DFT results

BaCaAs₂ (P-6m2), (10-11)-oriented surface, terminated by half a layer of As, with Ca beneath, from the bulk band edges | r2SCAN+rVV10 | electron affinity 3.58 eV
NiSb₃(PO₄)₆ (R3), (0001)-oriented surface, Ni-terminated, with 3 O beneath, from the bulk band edges | r2SCAN+U | electron affinity 7.16 eV
BaSi₇N₁₀ (Pc), (010)-oriented surface, N-terminated, with Ba, 2 Si and 2 N beneath, from the bulk band edges | HSE | electron affinity 0.23 eV
EuAl3(BO3)4 (C2), (001) surface, ending in O over O and B, from the bulk band edges | HSE | electron affinity 5.13 eV
Cd₄TeSe₃ (P-43m), (210)-oriented surface, terminated by half a layer of Se, with Cd beneath, from the bulk band edges | r2SCAN+rVV10 | electron affinity 5.30 eV
Ca(H₂PO₄)₂·H₂O (P-1), (010)-oriented surface, H-terminated, with half a layer of O, H, O, H and O beneath, from the bulk band edges | HSE | electron affinity 1.14 eV
CaHfS3 (Pnma), (001) surface, ending in 2 S over S, from the bulk band edges | r²SCAN | electron affinity 4.30 eV
GeNTe (C2/m), (001)-oriented surface, Te-terminated, with Ge beneath, from the bulk band edges | r2SCAN+rVV10 | electron affinity 3.68 eV